First-principles data

amorphous InGaZnO4 with 6.9 OH per nm², F atom (in F4W; bonded to W; accepting an H bond from O; one of 3 alike) of the adsorbed product of the step O-H* + O-WF5* → (O)2WF4* + HF (earlier: WF6 binds at O-H and loses F as HF), coverage 0.86 per nm²
functional: HSE06 ΔSCF on r²SCAN+rVV10 geometries
remark: its lab check passed, but had no case like this; one small patch, and a learned potential made the glass; the surface is metastable, as it has a lower form; the product may have lower forms
core-level F 1s binding energy (from the vacuum level of the adsorbate-free surface, calibrated to one measured line): 690.00 eV